r2SCAN run on Zn9Mg2Ca (C2/m), neutral Ca_Mg center, 36-atom cell finished: average outward breathing displacement of the defect's nearest neighbours = 0.031 Å, greatest distance moved by any host atom = 0.053 Å
r2SCAN+D3(BJ) run on W3TaS4Se4 (Imm2), neutral Se_S center (next to 1 Ta and 2 W), 24-atom cell finished: average outward breathing displacement of the defect's nearest neighbours = 0.047 Å, greatest distance moved by any host atom = 0.065 Å